DFT results

At the r2SCAN+D3(BJ) level, a sheet of 3R-WS2 (R3m) (4 layers) shows a computed direct band gap of 1.796 eV. Measurements on bulk WS2 (3R, R3m) find a smallest direct gap of 2.06 eV (77 K, A exciton transition energy, exciton binding not added).
According to HSE06, the (11-20) facet of AlGa3P2Sb2 (R3m, no. 160) (8.2 Å thick) has a computed direct band gap of 1.816 eV.
According to HSE06, IrBaCsH6 (F-43m, no. 216) has a computed direct band gap of 4.239 eV.
At the GW (G₀W₀@PBEsol) level, the (010) facet of zinc metasilicate (Pnc2, no. 30) (7.2 Å thick) shows a computed direct band gap of 5.471 eV.
At the HISS level, the (11-20) surface of HgAsP (R3m) (10.2 Å film) shows a computed direct band gap of 0.561 eV.
According to LDA, the (100) facet of InNa4Br5 (I4/m, no. 87) (14.4 Å thick) has a computed direct band gap of 2.465 eV.
According to HSEsol, the (010) surface of FeAsTe (P21/c) (6.0 Å film) has a computed direct band gap of 1.352 eV.
According to HISS, a 2D form of IrSF (P3m1, no. 156) (4-layer stack) has a computed direct band gap of 1.872 eV.